Calculated properties

r2SCAN run on Pd3AuSn2 (No. 164) finished: bulk modulus K = 138 GPa
r2SCAN run on CaCu4Al8 (No. 139), (310)-oriented surface finished: WF = 4.2 eV
HSE06 run on Sr4PbAs4 (No. 218) finished: theoretical band gap = 0.9 eV
the study of a defect (r2SCAN+rVV10, along one configuration coordinate) run on ordered Sb2Se2.25S0.75 (No. 2), Cr replacing Sb (Cr(Sb)) finished: full width at half-maximum (FWHM) of the defect-related PL band at 300 K = 0.37 eV, Huang-Rhys factor of the defect = 17.2
HSEsol run on Cs4LaSc3P8S28 (No. 5) finished: magnetic moment per atom = 0.0 μB/atom
the study of adsorption in HSE06 (starting from r2SCAN's structures) run on BaAg3Te3 (No. 176), (10-10)-oriented surface, slab: large finished: ΔE_ads(CO) at the HSE06 level = -0.70 eV
r2SCAN+rVV10 run on Cu16Mg7TiSn8Te32 (I-42m) finished: bulk modulus K = 50 GPa
r2SCAN+U run on MgNiGeO4 (No. 62), neutral O monovacancy (V(O)), O-rich conditions finished: ΔE_f = 4.1 eV
r2SCAN run on Au2TlBi2 (No. 12) finished: enthalpy of formation = 0.0 eV per atom
r2SCAN+rVV10 run on La4Sb3O4 (Amm2) finished: bulk modulus K = 74 GPa
HSE06 run on Mg4Mo2O9 (P-3c1) finished: theoretical band gap = 1.5 eV
r2SCAN run on V5SiC2 (No. 140), (105)-oriented surface finished: surface formation energy = 3.3 J/m²
r2SCAN run on 6-MnP4 (P-1) finished: volumetric mass density = 4.10 g/cm^3, signed distance to the hull of all other phases (positive above) = -70 meV/atom, cohesive energy = 3.70 eV per atom; vs measured: density = 4.07 g/cm³ (triclinic 6-layer (6L), 298 K, X-ray density)
r2SCAN run on Tl2HgSiSe4 (No. 121) finished: enthalpy of formation = -0.5 eV per atom
r2SCAN run on Ga2GeSe (No. 122), (102)-oriented surface finished: surface formation energy = 0.7 J/m²
B3LYP run on Si28C3As (No. 217) finished: volumetric mass density = 2.52 g/cm^3, signed distance to the hull of all other phases (positive above) = 224 meV/atom
r2SCAN run on PbTiTeO6 (No. 149) finished: volumetric mass density = 6.27 g/cm^3, signed distance to the hull of all other phases (positive above) = -23 meV/atom, cohesive energy = 4.91 eV per atom
r2SCAN run on AgGeAsSe (No. 160) finished: theoretical band gap = 0.0 eV
r2SCAN run on Cr5N6 (No. 193), Mg in an interstitial position (Mg(i)) finished: ΔV on adding one Mg atom = 11.5 Å^3, ΔM_tot of the cell on adding one Mg atom = 2 μB
r2SCAN run on Be2GeSiP4 (No. 82) finished: shear modulus = 73 GPa, Young's modulus = 175 GPa
r2SCAN run on β-zirconium monosilicide (No. 63), C in an interstitial position (C(i)) finished: E_b of one added C atom = -1.98 eV, ΔV on adding one C atom = 7.7 Å^3, ΔM_tot of the cell on adding one C atom = 0.00 μB
HSE06 run on La16Ga15SbO48 (No. 148) finished: enthalpy of formation = -2.7 eV per atom
HSE06 run on Sr3Si2As4 (No. 15) finished: theoretical min. direct gap = 1.49 eV
r2SCAN, averaged at 300 K, over all directions run on Al2GeSe (No. 122) finished: mean hole effective mass m_h* = 0.56 m_0